DFT results

At the r2SCAN ΔSCF on r2SCAN+rVV10 geometries level, an Al atom (in C2H6Al; bonded to 2 C, and to O and F of the surface) of reacted AlMe3 (split into C2H6Al (on F and O) and CH3 (on Si)) on amorphous SiO2 bearing 4.1 fluorine atoms per square nanometer (areal coverage of 0.69 per square nanometer) (remark: not checked against measurements; one small patch, and a learned potential made the glass; the surface is metastable, as it has a lower form; other products may be lower) shows a XPS chemical shift of Al 2p3/2 with respect to Al bound to 3 C in gaseous trimethylaluminium of 0.53 eV, an initial-state part of the Al 2p3/2 shift (relative to Al bonded to 3 C in gaseous AlMe3) of 1.06 eV and a final-state (screening) part of the Al 2p3/2 shift (relative to Al bonded to 3 C in gaseous AlMe3) of -0.53 eV.
According to r2SCAN+rVV10, Hf(MeCp)2Me(OMe) adsorbed on W(110), with half a layer of O in threefold hollows (2×1) (coverage 0.59 per nm², intact) (remark: at best metastable, as a reacted form is lower in r2SCAN+rVV10) has a d_min(C_ads-W_surf) of 2.32 Å, a largest change in Hf-C bond length on adsorption of 0.214 Å, a largest change in Hf-O bond length on adsorption of -0.022 Å and a largest change in C-O bond length on adsorption of 0.012 Å.
According to optB86b-vdW, an R-type MoSe2 homobilayer switching from AbA BcB to AbA CaC stacking by interlayer sliding (compressed along the stacking direction at 0.5 GPa, stacking written bottom first, anions in caps) (remark: the same calculation in r2SCAN+rVV10 missed its lab check; sensitive to the choice of valence shells) has a Frenkel–Kontorova soliton width for a shear wall of 3.45 nm.
According to PBEsol at r2SCAN's lattice, a nearest-neighbor Mg_Hf–H_i pair in HfZrO4 [Pc] (polar orthorhombic phase, Hf and Zr in alternate (001) planes, charge -1, C1 symmetry, local vibrational mode: the highest of 2, mainly a stretch of O-H) has a harmonic vibrational frequency of 3448 cm-1.
According to PBE0-D3(BJ), the gas-phase reaction Ge(iPr)4 → GeH(iPr)3 + propene (remark: not checked against measurements) has a HTS − H_reactants at 298 K, single step of 368.6 kJ mol⁻¹ and a ΔS‡ (298 K, 1 bar), one step of 14 J/(mol K).
According to r2SCAN+rVV10, β-Si3N4(0001) precovered with 6.0 F/nm² and 6.0 NH/nm², with 1.3 N/nm² each then replaced by 3 F (simulation cell with a 1.50 nm² cross-section parallel to the surface) (remark: a rebuilt layer, which a real surface needn't reach) has a pre-modification mean Bader charge, lifted surface Si bonded to 2 added F of 3.27 e and a mean q_Bader(Si) after modification, lifted surface Si bonded to 2 added F atoms of 3.35 e.
At the scalar-relativistic Hartree-Fock level, an isolated Ge⁰–In⁰ atom pair (lowest state found, head-on (180° c.m. scattering), c.m. energies) (remark: not checked against measurements) shows a closest-approach distance at 1 eV of 2.077 Å, a closest-approach distance at 3 eV of 1.937 Å, a closest-approach distance at 10 eV of 1.683 Å, a closest-approach distance at 30 eV of 1.406 Å, a closest-approach distance at 100 eV of 1.125 Å and a closest-approach distance at 300 eV of 0.893 Å.
At the PBEsol + Landauer transport level, the fcc Rh(111) / one sheet of graphene / fcc Rh(111) junction (listed from the bottom up, matched at 13:16:13 surface cells, strained by up to 0.8%, each crystal's close-packed rows turned from the last one's by 14° then 14°, the two leads aligned, taking the sheet's zigzag rows) (remark: the same calculation in r2SCAN missed its lab check on sharp joins of pure metals; an idealized interface; a layer is distorted or partly rebuilt) shows a resistance–area product (RA) of 1.44 fΩ m², a mean electron reflection probability of 75.9 % and a G/A (Landauer) of 0.5276 ×10¹⁵ S/m².
At the r²SCAN level, interstitial Zn in Si-rich a-SiN:H (13 at.% H) (net charge +1, mean of per-cell minimum-energy sites) (remark: the glass is a bond-switching model) shows a total magnetization of 1 μ_B.
According to PBEsol on r2SCAN+rVV10 geometries, a free-standing (-111) film of 6 cation layers cut from monoclinic (P21/c) ZrO2 (bare, doped with 2 La for Zr and 1 O vacancy per 44 Å² cell, dopants in the second cation layer) (remark: the same calculation in r2SCAN+rVV10 missed its lab check) has a segregation energy E_seg relative to the centre of the film (negative if favourable) of -0.263 eV per La.
According to HSE06 (relaxed in HSE06) + transition-state theory with r2SCAN prefactors, vacant O site in low-density amorphous InGaZnO4 (mass density 4.75 g/cm³) (sample #8, 168 atoms) (remark: a learned potential made the glass; not checked against measurements; corrected for the glass's own relaxation; a lower path may be missing) has a log10 D (cm²/s) at 100 °C, EF at the CBM, with trapping in charge state 0 of -27.7, a log10 D (cm²/s) at 200 °C, EF at the CBM, with trapping in charge state 0 of -22.2, a log10 D (cm²/s) at 300 °C, EF at the CBM, with trapping in charge state 0 of -18.6 and a log10 D (cm²/s) at 400 °C, EF at the CBM, with trapping in charge state 0 of -16.1.
At the r2SCAN-D4//PBE0-D3(BJ) level, the gas-phase reaction SnMe2(NH2)2 → SnMe(NH2)2 + Me shows a bond-breaking enthalpy at 298 K of 243.7 kJ mol⁻¹.